formula; case; theory; remark; log10 of the forward rate constant in s⁻¹ at 200 °C; log10 of the forward rate constant in s⁻¹ at 300 °C; log10 of the forward rate constant in s⁻¹ at 400 °C; log10 of the reverse rate constant in s⁻¹ at 300 °C, per site at unit coverages
reaction CO* → C* + O* on Si-terminated TaSi2(10-12) precovered with 5.9 O per nm²; supercell area of 1.53 nm²; harmonic transition-state theory on RPBE//rev-vdW-DF2; "the surface itself rearranges; the barrier may be too high, as the path starts above the reactants' lowest state"; -4.6; -1.7; 0.3; -9.4
reaction acac* → CH3C(CH)O* + CH3CO* on Al-terminated NiAl(100); acac: acetylacetonate; harmonic transition-state theory on optB88-vdW//rev-vdW-DF2; "the same calculation in rev-vdW-DF2 missed its lab check on barriers; the barrier may be too low, as DFT didn't follow the whole path"; 9.3; 10.1; 10.8; 3.8
reaction HfHCp(NH)Cl* → HfH(NH)Cl* + (Cp)* on Hf/N-terminated HfN(100); -; harmonic transition-state theory on rev-vdW-DF2; "this method missed its lab check on barriers; a much lower path may exist"; -3.2; -0.3; 1.7; 2.4
the reaction CHNH* → CNH* + H* on Al-terminated D023-ZrAl3(110); -; harmonic transition-state theory on rev-vdW-DF2; "this method missed its lab check on barriers; a much lower path may exist"; -0.2; 2.2; 3.9; 7.6